Simulation summary

HSE06 on r²SCAN geometries gives a Ga atom (bonded to 4 O; 3.35 Å from the defect) at an O vacancy holding one H (charge -1; as H on metal; the missing O was bonded to 1 Ga and 3 Zn; nearest metals Zn at 1.8 Å, Zn at 1.9 Å, Zn at 2.0 Å, Ga at 3.0 Å and In at 3.3 Å) in amorphous form of InGaZnO$_4$ (remark: such values missed their lab check; a learned potential made the glass; it may ionize in a larger cell; metals trap two of the electrons, and in HSE06 such forms are almost never as stable as charge +1) a ⁷¹Ga QCC (C_Q) of -10.0 MHz.
LAK on r²SCAN geometries predicts that a Ga atom (bonded to 5 O; 3.46 Å from the defect) at an O vacancy holding one H (charge -1; as H on metal; the missing O was bonded to 2 In, 1 Ga and 1 Zn; nearest metals In at 2.0 Å, In at 2.2 Å, Ga at 2.2 Å, Zn at 2.3 Å and Ga at 3.5 Å) in In-Ga-Zn oxide (amorphous, 1:3:2 metal atomic ratio) (remark: such values missed their lab check; a learned potential made the glass; metals trap two of the electrons, and in HSE06 such forms are almost never as stable as charge +1) has a ⁷¹Ga QCC (C_Q) of -14.3 MHz.
LAK on r²SCAN geometries predicts that a Ga atom (neighbours O at 1.79, 1.85, 1.90 and 1.93 Å; nearest metal Ga at 2.71 Å; 3.42 Å from the defect) at an O vacancy (charge +2; the missing O was bonded to 3 Ga; nearest metals Ga at 1.8 Å, Ga at 2.2 Å, Ga at 2.4 Å, Ga at 2.4 Å and Ga at 3.2 Å) in amorphous form of Ga$_2$O$_3$ (remark: such values missed their lab check; a learned potential made the glass; includes a lasting rearrangement of the glass) has a ⁷¹Ga QCC (C_Q) of 24.7 MHz and an electric field gradient asymmetry parameter of 0.64.